First-principles data

Calculations on LaCuZr2O6 (lanthanum copper zirconium oxide) (P4/mmm, No. 123) with DFT-PBEsol yield a volume of 13.6 Å³/atom.
Calculations on mu-Co6Nb7 with DFT (r2SCAN) yield a volume of 14.3 Å³/atom.
With PET-OMat-S (machine-learned potential), we obtain for Zr2TiWSi4 (Pmm2) a volume of 16.6 Å³/atom.
With DFT-PBEsol, we obtain for LiMgN (Pnma) (-4.5% biaxial strain in the (100) plane) a volume of 9.7 Å³/atom.
With DFT-PBE, we obtain for NaBiSe2 (sodium bismuth selenide) (R-3m, No. 166) a volume of 27.6 Å³/atom.
Calculations on Al4AsSb3 (Amm2, No. 38) (-0.8% biaxial strain in the (001) plane) with PBE+D3 yield a volume of 27.8 Å³/atom.
With DFT-PBEsol, we obtain for the Ti-Ta-Nb-Co compound Ti2TaNbCo8 (R3m, No. 160) (at 7.5 GPa) a volume of 11.7 Å³/atom.
With vdW-DF-cx, we obtain for TaVS5 (tantalum vanadium sulfide) (Amm2, No. 38) a volume of 23.1 Å³/atom.
Calculations on CN3Nb2Sc2 (R-3m, No. 166) (-3% biaxial strain in the (0001) plane) with DFT-PBEsol yield a volume of 10.6 Å³/atom.
With PET-OMat-S (machine-learned potential), we obtain for Hf4VN5 (hafnium vanadium nitride) (R-3m, No. 166) a volume of 11.2 Å³/atom.
With DFT (LDA), we obtain for NbMoReWS8 (Pmm2) (+2% biaxial strain in the (010) plane) a volume of 17.4 Å³/atom.
Calculations on Cu3CoNi2P3 (copper cobalt nickel phosphide) (Amm2, No. 38) (-1.5% biaxial strain in the (010) plane) with vdW-DF-C09 yield a volume of 11.5 Å³/atom.